monoclinic Rh1 Ru2 [No. 15], -1.2% uniaxial strain along [001]
functional: DFT-LDA
density of states N(E) averaged over approximately E_F ± 0.2 eV: 0.830 states/eV per atom
E_strained − E_unstrained: 2.948 meV per atom
uniaxial tensile stress (negative in compression): -5.520 GPa

triclinic Al2 In1 N6 Sc3 [No. 2], P-1 order with 36% unlike pairs
functional: PET-OMAD-S (machine-learned potential)
enthalpy of formation: -1.37 eV per atom